First-principles data

* α-cristobalite SiO2(101) surface with 4.9 single silanol groups per nm², band of the O-H stretch of hydrogen-bonded OH bonded to Si (one mode per cell) at the reacting site after the step O-H* + Hf(MeCp)2Me(OMe) → O-Hf(MeCp)Me(OMe)* + MeCpH, A_cell = 1.6 nm²: PBEsol (remark: such values missed their lab check in r2SCAN+rVV10; the product may have lower forms) band position (harmonic approximation) 2976 cm⁻¹